Ni9InSn2 (space group P4/mmm) by DFT (PBEsol) → net magnetization 0.0 μ_B/atom
VZr$_2$HfN$_4$ (space group No. 5), FM by r2SCAN+rVV10 → net magnetization 0.3 μ_B/atom
L12 GaFe$_3$, -0.75% strain applied along the [111] axis by PBEsol+SOC → net magnetization 1.7 μ_B/atom
Cr$_2$OTeCl$_2$ (space group No. 59), under 1 GPa by DFT (r2SCAN) → net magnetization 1.1 μ_B/atom
MnLi$_2$Cl$_4$ (space group No. 82), magnetic moments in a 120° spiral by hybrid DFT (HSE06) → net magnetization 0.0 μ_B/atom
GaNi$_9$Sc$_2$ (space group No. 123), +2.4% biaxial strain in (001), no Poisson relaxation by hybrid DFT (HSE06) (remark: doubtful: the cell isn't fully relaxed) → net magnetization 0.3 μ_B/atom
CdFeMn (space group No. 62) by N12 → net magnetization 1.8 μ_B/atom
Ni$_3$Pt$_2$Co$_2$ (space group No. 8) by r2SCAN+rVV10 → net magnetization 1.0 μ_B/atom
AlVZnO$_4$ (space group No. 74), FM by DFT (r2SCAN) → net magnetization 0.3 μ_B/atom
Gd2Pd6In (space group P-3m1) by LDA+U → net magnetization 1.6 μ_B/atom
CoRuZr$_2$ (space group No. 166) by DFT (r2SCAN) (remark: not the ground state) → net magnetization 0.0 μ_B/atom
Pt$_3$Fe (space group No. 139) by DFT (LDA) (remark: not the ground state) → net magnetization 0.0 μ_B/atom [measured: Pt3Fe (disordered, Fm-3m): saturation moment per atom 1 μB (disordered by plastic deformation, 24.9 at.% Fe)]